Computed values

We ran DFT-PBEsol on the (101) surface of BaIr2B2 (I4/mmm) (3.7 Å film) and found that its surface energy σ is 1.62 J/m^2. When a (110)-oriented AlCoIrMg surface (#216) (12.6 Å thin film) is calculated with DFT-PBEsol, the surface energy σ is 2.10 J/m^2. When a (001)-oriented In2Au3Pd4 surface (#12) (8.3 Å thin film) is calculated with DFT-HSE06 (remark: doubtful: it includes the strain energy of another functional's geometry), the surface energy σ is 1.16 J/m^2. When a (110)-oriented Y3Te2Se surface (#139) (5.9 Å thin film) is calculated with DFT-HSE06 (remark: doubtful: it includes the strain energy of another functional's geometry), the surface energy σ is 0.30 J/m^2. When a (11-20)-oriented Ni5Pt3 surface (#160) (5.3 Å thin film) is calculated with MEAM (force field), the surface energy σ is 1.97 J/m^2. We ran DFT-HSE06 on the (110) surface of HfZr4C5 (I4/mmm) (4.7 Å film) (remark: doubtful: it includes the strain energy of another functional's geometry) and found that its surface energy σ is 1.78 J/m^2. When a (010)-oriented SnAuScS2Se surface (#63) (21.0 Å thin film) is calculated with DFT-PBEsol, the surface energy σ is 0.32 J/m^2. When the (100) surface of Ru4Ir4Ni (I4/mmm) (8.0 Å film) is calculated with DFT-HSE06 (remark: doubtful: it includes the strain energy of another functional's geometry), the surface energy σ is 3.41 J/m^2. When a (110)-oriented Nb2Ba2O7 surface (#12) (18.6 Å thin film) is calculated with MACE-MPA-0 (machine-learned potential), the surface energy σ is 0.47 J/m^2. We ran DFT-r2SCAN on a (10-10)-oriented Co2Ru3 surface (#164) (6.8 Å thin film) (remark: doubtful: it includes the strain energy of another functional's geometry) and found that its surface energy σ is 2.55 J/m^2. We ran DFT-HSE06 on a (11-20)-oriented ScNaS2 surface (#166) (5.6 Å thin film) and found that its surface energy σ is 0.92 J/m^2. We ran DFT-HSE06 on a (001)-oriented SnNb surface (#63) (17.7 Å thin film) (remark: doubtful: it includes the strain energy of another functional's geometry) and found that its surface energy σ is 1.92 J/m^2. When a (110)-oriented TlSr surface (#221) (17.0 Å thin film) is calculated with DFT-HSE06 (remark: doubtful: it includes the strain energy of another functional's geometry), the surface energy σ is 0.52 J/m^2. We ran DFT-HSE06 on the (100) surface of HfNb2Ga2 (P4/mbm) (7.0 Å film) (remark: doubtful: it includes the strain energy of another functional's geometry) and found that its surface energy σ is 2.68 J/m^2. When a (100)-oriented Zn2Au2La surface (#139) (8.2 Å thin film) is calculated with PET-MAD-S 1.6 (machine-learned potential), the surface energy σ is 1.15 J/m^2. When a (100)-oriented Rb2Cs2OAt2 surface (#139) (11.3 Å thin film) is calculated with r2SCAN+D4, the surface energy σ is 0.19 J/m^2. We ran DFT-r2SCAN on the (110) surface of MgScCuZn (F-43m) (4.5 Å film) and found that its surface energy σ is 1.26 J/m^2. When a (11-20)-oriented Sr2P surface (#166) (8.9 Å thin film) is calculated with PET-MAD-S 1.6 (machine-learned potential), the surface energy σ is 0.72 J/m^2. We ran PET-OMat-S (machine-learned potential) on the (100) surface of MgHfBi (P4/nmm) (10.8 Å film) and found that its surface energy σ is 1.01 J/m^2. When a (100)-oriented FeNi3 surface (#129) (6.1 Å thin film) is calculated with DFT-r2SCAN, the surface energy σ is 2.51 J/m^2. When a (110)-oriented Bi2Ni2ZrMg surface (#122) (6.6 Å thin film) is calculated with PET-OMat-S (machine-learned potential), the surface energy σ is 1.07 J/m^2. When a (10-11)-oriented surface of magnesium hafnate (MgHfO3) (#148) (4.4 Å thin film) is calculated with r2SCAN+D3(BJ), the surface energy σ is 1.16 J/m^2. We ran DFT-HSE06 on a (11-20)-oriented HfGa2CdO6 surface (#164) (6.8 Å thin film) and found that its surface energy σ is 0.82 J/m^2. We ran DFT-PBEsol on a (110)-oriented NiPt3Fe4 surface (#123) (3.8 Å thin film) and found that its surface energy σ is 2.48 J/m^2.